1. Ag3Cu4 (I4/mmm), Cd substituting for Ag (12-fold site), 1 in 15: DFT (PBEsol) average DOS within approximately ±0.4 eV of the Fermi level 0.287 states/eV per atom